{"compound": "amorphous oxide with a metal composition of In:Ga:Zn = 2:3:1", "system": "O atom (bonded to 1 Ga and 3 Zn at 1.88 to 2.07 Å), defect-free, quenched sample 5", "method": "LAK on r²SCAN geometries", "remark": "such values missed their lab check; a learned potential made the glass", "C_Q (e²qQ/h) of ¹⁷O [MHz]": -1.88}
{"compound": "monoclinic (P21/c) HfO₂ with Se on 3.12% of the anion sites", "system": "stress-free, Hf32O62Se2 cell", "method": "DFT-HSE06", "direction-averaged clamped-strain static permittivity": 18.7, "minimum principal value of the static relative permittivity tensor at fixed strain": 15.8, "middle eigenvalue of the static dielectric tensor at fixed strain": 18.8, "largest eigenvalue of the static dielectric tensor at fixed strain": 21.6}
{"compound": "monoclinic ZrO2", "space_group": "P21/c", "system": "La on Zr's site next to N on O's site, charge +3, spin 1/2, on the O site with 3 Zr at a mean 2.09 Å, about C1 symmetry, nucleus: Zr with 7 O at 2.02 to 2.30 Å and 1 N at 2.58 Å, 2.58 Å from the atom with the most spin", "method": "DFT-HSE06", "remark": "the isotropic part is numerically unsure by about 3 MHz; the isotropic part lacks core polarization", "⁹¹Zr principal hyperfine coupling constant of smallest magnitude [MHz]": -9.37, "A(⁹¹Zr) principal value (middle in magnitude) [MHz]": -10.6, "zirconium-91 principal hyperfine coupling (largest in magnitude) [MHz]": -14.0}
{"compound": "c-BN", "system": "diffusion of interstitial Br, path: the lowest for long-range travel, charge -1", "method": "DFT-HSE06", "remark": "not checked against measurements", "diffusion barrier [eV]": 4.18}
{"compound": "hexagonal La₂O₃", "system": "Cr substitutional on La, charge -1, spin 2, about C1 symmetry, nucleus: O with 1 Cr at 2.00 Å and 3 La at 2.34 to 2.49 Å, 2.0 Å from the atom with the most spin, mean of 2 alike", "method": "DFT-HSE06", "principal component of A(¹⁷O) with the smallest absolute value [MHz]": -0.58, "intermediate-magnitude principal value of the ¹⁷O hyperfine tensor [MHz]": 0.82, "largest-magnitude principal value of the ¹⁷O hyperfine tensor [MHz]": 3.64, "A_iso^core(¹⁷O) [MHz]": 0.35}
{"compound": "the reaction Ni(EtCp)2* → Ni(cyclo[C(CHCH3)CHCHCHCH])(EtCp)* + H* on Ni/Si-terminated NiSi(111) precovered with 1.3 (EtCp) per nm²", "system": "1.54 nm² cell", "method": "harmonic transition-state theory on r²SCAN+rVV10//rev-vdW-DF2", "remark": "the same calculation in rev-vdW-DF2 missed its lab check on clean surfaces' barriers", "log10 kf(200 °C) in s⁻¹": 5.8, "log10 kf(300 °C) in s⁻¹": 7.3, "log10 kf(400 °C) in s⁻¹": 8.3, "log10 of the reverse reaction rate per site in s⁻¹ at unit coverages and 300 °C": -3.8}
{"compound": "β-ZrF₄ (100) surface", "system": "reaction Zr* + 4 F* + 2 PEt3(g) → Zr vacancy + ZrF4(PEt3)2(g) at a top Zr atom (originally bonded to 6 F), 1.54 nm² cell", "method": "ωB97M-V//r²SCAN+rVV10", "remark": "not checked against measurements", "overall reaction energy, normalized per atom removed [eV]": 1.70}
{"compound": "amorphous oxide with a metal composition of In:Ga:Zn = 5:1:3", "system": "Zn atom (bonded to 4 O; 3.04 Å from the defect) at interstitial H (charge +1; as a hydroxyl; nearest metals Zn at 2.3 Å, Zn at 2.4 Å, Zn at 2.6 Å, In at 2.8 Å and Zn at 3.0 Å)", "method": "DFT-r2SCAN", "remark": "not checked against measurements; a learned potential made the glass; without the cell's charged background, about 0.2 eV higher per unit of positive charge; with the core hole its sign may differ", "initial-state Zn 1s core-level binding energy shift relative to the Zn average in the defect-free film [eV]": -0.07, "initial-state contribution to the Zn 1s binding energy shift, referenced to the same atom with no defect present [eV]": 0.05}
{"compound": "free-standing single layer of 1T-HfSe₂ with one adsorbed palladium atom", "method": "DFT-HSE06", "remark": "such sites, shapes and spins missed their lab check", "Bader charge of Pd for the defect in charge state +1 [e]": 0.16, "overall spin moment when the charge is 0 [μB]": 0.0, "dNN(Pd–Se), q = 0 [Å]": 2.46, "Pd atom height h relative to the outer atomic plane of the sheet at charge 0 [Å]": 0.55, "Bader charge of Pd for the defect in charge state 0 [e]": -0.20}
{"compound": "rhombohedral LaAlO₃", "space_group": "R3̄c", "system": "Fe substitutional on Al, in its lowest form at each charge", "method": "DFT-HSE06", "remark": "rough, as the host's stress is far from linear; the supercell may bias an open shell's anisotropy; a doubtful electronic state; not checked against measurements", "formation enthalpy change ΔHf of the defect (q = -1, EF = E_VBM) at -1.5% hydrostatic volumetric strain [meV]": 208, "formation enthalpy change ΔHf of the defect (q = -1, EF = E_VBM) at +1.5% hydrostatic volumetric strain [meV]": -204, "E_form(ε_biax = +2%) − E_form(ε_biax = 0), (001) plane, q = -1, EF = EV [meV]": -640, "ΔE_form (-1% strain, uniaxial stress ∥ [100], q = -1, EF at VBM, most stable orientation) [meV]": -46, "ΔE_form (+1% strain, uniaxial stress ∥ [100], q = -1, EF at VBM, most stable orientation) [meV]": -100}
{"compound": "amorphous In-Ga oxide (In:Ga = 1:5)", "system": "O atom (bonded to 1 In and 2 Ga; 2.84 Å from the defect) at an O vacancy holding two H (charge 0; as two H on metals; the missing O was bonded to 1 In and 2 Ga; nearest metals Ga at 2.0 Å, In at 2.0 Å, Ga at 2.4 Å, Ga at 3.0 Å and Ga at 3.2 Å)", "method": "LAK on r²SCAN geometries", "remark": "such values missed their lab check; a learned potential made the glass; the sign means little, as η is near 1", "C_Q (e²qQ/h) of ¹⁷O [MHz]": 3.79}
{"compound": "amorphous gallium zinc oxide with an atomic Ga:Zn ratio of 1:1", "system": "O atom (bonded to 1 Ga and 3 Zn at 1.88 to 2.11 Å) (the lower in coupling of 2 such), defect-free, quenched sample 4", "method": "r²SCAN with semicore states", "remark": "such values missed their lab check; a learned potential made the glass", "C_Q (e²qQ/h) of ¹⁷O [MHz]": -2.55}
{"compound": "sublimation Al2(C17H32N3)2(OMe)2(Me)2(s) → Al2(C17H32N3)2(OMe)2(Me)2(g) (C17H32N3 has SMILES CCN(CC)C(=NC1CCCCC1)[N-]C1CCCCC1)", "system": "molecular crystal, space group C2/c, 2 formula units per primitive cell", "method": "rev-vdW-DF2", "remark": "this method missed its lab check on differences between like compounds", "Δ_subE_ZPE [kJ mol⁻¹]": -0.9}
{"compound": "clean Co(0001)", "system": "ordered monolayer of the phosphonic acid C12H11O3P (R-PO(OH)2 → RPO3H* + ½ H2, R = biphenyl-4-yl), 3.81 molecules per nm², 2 per cell", "method": "rev-vdW-DF2", "remark": "this kind of calculation missed its lab check", "film thickness from the topmost atom of the uncoated substrate to the topmost atom of the monolayer, ignoring hydrogen [Å]": 11.2}
{"compound": "amorphous indium zinc oxide with an atomic In:Zn ratio of 1:2", "system": "Zn atom (bonded to 5 O; to 6 O without the defect; 2.36 Å from the defect) at an O vacancy holding one H (charge +1; as H on metal; the missing O was bonded to 4 Zn; nearest metals Zn at 1.8 Å, Zn at 1.8 Å, Zn at 2.0 Å, Zn at 2.4 Å and Zn at 3.1 Å)", "method": "DFT-r2SCAN", "remark": "such values missed their lab check; a learned potential made the glass", "⁶⁷Zn quadrupole coupling constant (C_Q) [MHz]": -23.7, "ηQ": 0.69}
{"compound": "tetragonal rutile SnO₂", "system": "Ca substitutional on Sn, net spin 3 μB at charge +1 and 2 μB at charge 0", "method": "DFT-r2SCAN", "remark": "the spin is unsure; one charge would lose its carrier to a band", "ΔQ (+1/0) [amu^½ Å]": 2.38, "largest shift in atomic position between the relaxed +1 and 0 charge states [Å]": 0.13}
{"compound": "clean Ru(101̄0)", "system": "ordered monolayer of the phosphonic acid C4H11O3P (R-PO(OH)2 → RPO3H* + ½ H2, R = butyl)", "method": "BEEF-vdW on rev-vdW-DF2 geometries", "remark": "not checked against measurements; a small difference, which magnifies errors", "reaction energy per additional molecule as coverage goes from 3.49 to 4.36 nm⁻² (negative if favourable) [eV]": -2.4}
{"compound": "the reaction SiF* + H* → HF* + Si* on Co/Si-terminated CoSi2(110)", "method": "harmonic transition-state theory on RPBE//rev-vdW-DF2", "base-10 logarithm of the per-site forward rate constant in s⁻¹ at 200 °C and unit coverages": -10.6, "base-10 logarithm of the per-site forward rate constant in s⁻¹ at 300 °C and unit coverages": -6.4, "base-10 logarithm of the per-site forward rate constant in s⁻¹ at 400 °C and unit coverages": -3.5, "log10 of the reverse reaction rate per site in s⁻¹ at unit coverages and 300 °C": 6.9}
{"compound": "the reaction ZrI* + H* → Zr* + HI* on Al-terminated D023-ZrAl3(110)", "method": "RPBE//rev-vdW-DF2", "remark": "this method puts whole depositions too far uphill", "reaction energy at infinite separation of the adsorbed species [eV]": 2.51}
{"compound": "B2 RuAl", "space_group": "Pm3̄m", "system": "P substitutional on Ru", "method": "DFT-PBEsol", "remark": "not checked against measurements", "formation energy change ΔE_form for a -1.5% hydrostatic change in cell volume [meV]": 41, "formation energy change ΔE_form for a +1.5% hydrostatic change in cell volume [meV]": -51, "formation energy relative to the unstrained crystal at -2% biaxial strain in the (001) plane [meV]": -29, "formation energy relative to the unstrained crystal at +2% biaxial strain in the (001) plane [meV]": -151, "ΔE^f (σ ∥ [100], ε = -1%) [meV]": -1, "ΔE^f (σ ∥ [100], ε = +1%) [meV]": -21}
{"compound": "cubic Y₂O₃", "system": "N substitutional on O, net spin 1 μB at charge 0 and 0 μB at charge -1", "method": "DD-r²SCAN", "remark": "such barriers missed their lab check, and real ones can be far lower", "classical activation energy for electron capture at charge 0, from the CC diagram [eV]": 1.33, "electron capture barrier from Marcus theory (initial charge state 0) [eV]": 1.28}
{"compound": "clean Rh(111)", "system": "ordered monolayer of the thiol C11H22S (R-SH → RS* + ½ H2, R = undec-10-enyl), 4.6 molecules per nm², 2 per cell", "method": "BEEF-vdW on rev-vdW-DF2 geometries", "remark": "this kind of calculation missed its lab check; such changes were mostly too negative", "work function shift ΔΦ on coating [eV]": -1.22}
{"compound": "Al(CH3)2 adsorbed on Al-terminated θ-CuAl2(001) precovered with 2.2 Me-amd per nm²", "system": "1.83 nm² cell, Me-amd: N,N'-dimethylacetamidinate", "method": "r²SCAN+rVV10//rev-vdW-DF2", "remark": "the same calculation in rev-vdW-DF2 missed its lab check on clean surfaces; the layer has a lower arrangement that the search missed", "ΔEf (vs. Al(s), CH₄(g), H₂(g)) [eV]": 0.61}
{"compound": "4H-SiC", "system": "pair made of a Cl substitutional on C and a vanadium substitutional on Si, on the quasi-cubic site of C and the quasi-cubic site of Si, net spin 1 μB at charge +3 and 2 μB at charge +2", "method": "DD-r²SCAN", "(3+/2+) defect level above the top of the valence band [eV]": 0.70, "(3+/2+) defect level below the bottom of the conduction band [eV]": 2.80}